- Pb$_2$Mo (P6$_4$22), (0001)-oriented surface, 5.0 Å slab: MACE-MPA-0 (machine-learned potential) specific surface energy 0.10 J/m²
- HgMgSeTe (R3m), (11$\bar{2}$0)-oriented surface, 4.4 Å slab: GGA-PBEsol specific surface energy 0.24 J/m²
- Al3P2As (Imm2): HSE calculated smallest valence-to-conduction band gap at the same k-point 2.291 eV
- SnGeHf$_2$O$_6$, Nb substituting for Hf in a sheet, 1 in every 6 substituted: r²SCAN calculated largest energy gap near the Fermi level 2.289 eV, calculated ε(lowest unoccupied) − ε(highest occupied) 0.000 eV